First-principles data

Within r2SCAN+rVV10, a C atom (in C10H23MoN3; bonded to N and 3 C; one of 2 alike) of the adsorbed product of the step O-Mo(NtBu)2(NMe2)* + O → O-Mo(NtBu)2(NMeCH2)* + OH (earlier: Mo(NtBu)2(NMe2)2 binds at O-H and loses NMe2 as HNMe2) on (101) surface of α-cristobalite SiO₂ with a single-silanol density of 4.9 nm⁻² (coverage 0.61 × 10¹⁴ cm⁻²) (remark: the product may have lower forms) is found to have a C-N bond distance of 1.45 Å, a length of the C–C bond of 1.53 Å and a z coordinate relative to the highest non-hydrogen atom of the slab without adsorbate of 2.5 Å.

A defect pair of a magnesium atom occupying a silicon lattice site and a carbon atom occupying a silicon lattice site in β-Si₃N₄ (charge state -2, C1 symmetry) was studied in HSE06 at r2SCAN's lattice (remark: further local modes may be missing), where its smallest bond length r(C–N) at the defect centre equals 1.318 Å.

Interstitial carbon in 2H-AlN (q = 0, point group Cs) was studied in RPBE at r2SCAN's lattice (remark: the ground state's spin is unsure), where its d(C–N) at the defect equals 1.316 Å.